Within DD-r2SCAN, Au_Si–O_i in diamond cubic elemental silicon (total magnetic moment 1 μB for q = 0 and 0 μB for q = -1) is found to have a mass-weighted displacement ΔQ between the charge states (0/-1) of 1.73 amu^½ Å and a largest displacement of an atom between the charge states (0/-1) of 0.09 Å.
the acid (H3O⁺) hydrolysis of the Hf–O bond of the Hf silicate cluster model Hf(OH)3–OSi(OH)3 in water (3 additional explicit water molecules, 1 M etchant, hydrolysis) was studied in ωB97M-V/SMD//B3LYP-D4 (remark: this method missed its lab check; includes the metal's uptake of water; the metal may hold too few waters; forms with a further bridge, which can be much lower, were left out), where its Gibbs energy of the transition state relative to the separated reactants (Hf-O breaks, 25 °C) equals -11.6 kJ/mol.
Within HSE06 ΔSCF on r2SCAN+rVV10 geometries, a C atom (in C5HCuF6O2; bonded to 3 F and C; one of 2 alike) of the adsorbed product of the step O-H* + Cu(hfac)2 → O-Cu(hfac)* + Hhfac on OH-terminated α-cristobalite SiO2(101) bearing 4.9 single Si–OH groups per square nanometer (at a coverage of 0.61/nm²) (remark: not checked against measurements; the product may have lower forms) is found to have a core-level C 1s binding-energy shift (relative to C bonded to 4 H in gaseous CH4) of 8.03 eV.
Within optB88-vdW//rev-vdW-DF2, the elementary step CHCN* → CH* + CN* on CoSi2(110) with mixed Co/Si termination (remark: the same calculation in rev-vdW-DF2 missed its lab check; the barrier may be too low, as DFT didn't follow the whole path) is found to have an activation barrier from the adsorbed reactant of 1.19 eV.
gaseous AsCl2(hmds) (name: (bis(trimethylsilyl)amino)dichloroarsine) was studied in binary-encounter-Bethe (BEB) theory on Hartree-Fock orbitals with an ωB97M-V threshold (remark: this method missed its lab check), where its peak total electron-impact ionization cross section equals 34.0 Å².
an O vacancy with added Cl near the interface of nitrided SiO2 on the polar faces of 4H-SiC (interface 1, 4H-SiC(0001) (Si face) against nitrided a-SiO2, site 0.9 Å into the SiO2) was studied in HSE06 (remark: one site in one model; not checked against measurements), where its binding energy (positive if bound) relative to a free Cl atom (charge +1 before and after) equals 4.55 eV, its binding energy (positive if bound) relative to a free Cl atom (charge 0 before and after) equals 1.88 eV, its binding energy (positive if bound) relative to a free Cl atom (Fermi level at the VBM of 4H-SiC) equals 4.09 eV, its binding energy (positive if bound) relative to a free Cl atom (Fermi level at mid-gap of 4H-SiC) equals 3.01 eV and its binding energy (positive if bound) relative to a free Cl atom (Fermi level at the CBM of 4H-SiC) equals 1.89 eV.
Ga on Al's site next to a vacancy of O in θ-Al2O3 (C2/m) (in its lowest form at each charge) was studied in r²SCAN (remark: not checked against measurements), where its relaxation volume (charge -2, Fermi level at the valence band top) equals 9.6 Å³, its relaxation volume (charge -2, Fermi level at the conduction band bottom) equals -4.8 Å³, its slope of the formation energy with tensile biaxial strain in the (001) plane (charge -2, Fermi level at the valence band top) equals -139 meV/% and its slope of the formation energy with tensile strain under uniaxial stress along [100] (charge -2, Fermi level at the valence band top) equals -41 meV/%.
Within HSE06, a Si vacancy near the interface of HfO2 on Si(001) (1.6 Å into the Si from interface 2, the lower (001) face of Si against HfO2, at a site bonded to 4 Si) (remark: one site in one model; the defect moves or rebonds away from this site; includes a wider rearrangement of the stack; not converged with the cell's size; a charge may be bound only by the small cell; this method missed its lab check) is found to have a transition level above valence band of Si (+1/-1) of 0.89 eV, a transition level below conduction band of Si (+1/-1) of 0.23 eV, a transition level above valence band of amorphous HfO2 (+1/-1) of 3.74 eV and a transition level below conduction band of amorphous HfO2 (+1/-1) of 1.81 eV.
An In atom (bonded to 6 O; to 5 O without the defect; 2.79 Å from the defect) at an O vacancy holding two H (charge +2; as one H on metal and a hydroxyl; the missing O was bonded to 2 In and 1 Ga; nearest metals Ga at 1.8 Å, In at 2.3 Å, In at 2.9 Å, In at 3.7 Å and Ga at 3.7 Å) in In-Ga-O in the amorphous phase (In:Ga at. ratio 1:1) was studied in r²SCAN (remark: such values missed their lab check, which had only other elements; a learned potential made the glass), where its quadrupole coupling C_Q of ¹¹⁵In equals 318 MHz and its field-gradient asymmetry η equals 0.47.
Within ωB97X-D3(BJ), the abstraction transition state of In(CH3)3(g) + F(g) → In(CH2)(CH3)2(g) + HF(g) (on the doublet surface) is found to have a magnitude of the imaginary frequency of 607 cm-1, a In-F distance (additional bond between the two reactants) of 2.31 Å, a In-F Mayer bond order (additional bond between the two reactants) of 0.30, a total Hirshfeld charge on the first reactant's atoms of 0.25 e and a net spin population on the first reactant's atoms of 0.95.
oxidation of the Si-H bond of Si(SiH3)2(OH)-H by peracetic acid in HF-containing aqueous solution, Si(SiH3)2(OH)-H modelling Si (3 additional explicit water molecules, 1 M preassociated etchant, stepwise oxidation) was studied in ωB97M-V/C-PCM//B3LYP-D4 (remark: this method missed its lab check), where its Gibbs energy barrier at 25 °C (largest rise from the reactants or any minimum reached first) equals 107.2 kJ/mol and its log10 of the Eyring rate per bond in s⁻¹ (25 °C, 1 mol/L of preassociated etchant) equals -6.0.
Within LAK on r2SCAN geometries, ZnO (P63mc) with Ca on 1.39% of the Zn sites (5.9×10²⁰ cm⁻³) (periodic array of neutral dopants, at the undoped r2SCAN lattice, no spin-orbit coupling) (remark: not checked against measurements) is found to have a number of free carriers per dopant in the host's bands of 0.00.
An O atom (neighbours Ga at 2.06 Å (which has 4 O), In at 2.18 Å (5 O), In at 2.18 Å (6 O), In at 2.21 Å (6 O); 3.72 Å from the defect) at an O vacancy holding one H (charge -1; as H on metal; the missing O was bonded to 4 In; nearest metals In at 2.0 Å, In at 2.5 Å, In at 2.5 Å, Ga at 2.7 Å and In at 3.2 Å) in amorphous indium gallium zinc oxide with an atomic ratio of In:Ga:Zn = 10:1:1 was studied in r²SCAN (remark: such values missed their lab check; a learned potential made the glass; it may ionize in a larger cell; metals trap two of the electrons, and in HSE06 such forms are almost never as stable as charge +1; includes a lasting rearrangement of the glass), where its quadrupole coupling C_Q of ¹⁷O equals -1.88 MHz and its field-gradient asymmetry η equals 0.63.
the first transition state in the aqueous cleavage of the Si-Si bond of SiH-Si at a corner of a ten-atom cage cut from silicon and capped with H, as on a (111) face (a cluster model of silicon) by water (helped by H3PO4) (3 further explicit waters, etchant at 1 mol/L, associative path; at this point: Si-O forms and H transfer) was studied in B3LYP-D4/C-PCM, where its Si-Si distance (bond to the leaving group) equals 2.339 Å, its magnitude of the imaginary frequency equals 52 cm-1, its Si-O distance (forming bond) equals 1.765 Å and its angle between the forming bond and the bond to the leaving group equals 102 degrees.
Within optB86b-vdW on r2SCAN geometries, Ge on C's site in W2C (P-31m) (the lowest of the inequivalent sites, rich limits set by the pure elements or spontaneous vacancies, ignoring other compounds) (remark: not checked against measurements) is found to have a solution energy (W-rich, Ge from bulk Ge) of 4.49 eV and a solution energy (C-rich, Ge from bulk Ge) of 4.65 eV.
Within r²SCAN, Mg on Sc's site next to N on O's site in cubic Sc2O3 (Ia-3) (charge 0, C1 symmetry, local vibrational mode: the only one) (remark: its lab check passed, but had no case like this) is found to have an isotope shift of the harmonic wavenumber (¹⁵N in place of ¹⁴N at the defect's N) of -13.4 cm-1 and an isotope shift of the harmonic wavenumber (¹⁸O in place of ¹⁶O at an O 1.56 Å from the defect's N) of -9.9 cm-1.